Simulation summary

| crystal | symmetry | theory | remark | heat of formation [eV/atom] |
|---|---|---|---|---|
| AgPdAu6 | I4/mmm | HSE06 | - | -0.07 |
| monoclinic Sr₅Te₂S₂Se | C2/m | LDA | doubtful: it includes the strain energy of another functional's geometry | -2.02 |
| orthorhombic Be₂Cd₂S₃Se | Amm2 | PET-OMAD-S (machine-learned potential) | - | -0.75 |
| NaScTe2 | R-3m | PBEsol | - | -1.18 |
| cubic ScSr₂PO₆ | Fm3̄m | r2SCAN | - | -3.12 |
| trigonal Ga₃Fe₂ | P3̄m1 | RPA@PBEsol | doubtful: it includes the strain energy of another functional's geometry | -0.16 |
| cubic ordered Al₀.₂₅In₀.₇₅P | Pm3̄m | r2SCAN | - | -0.12 |
| trigonal Ca₂H₃Br | P3̄m1 | r2SCAN | - | -1.12 |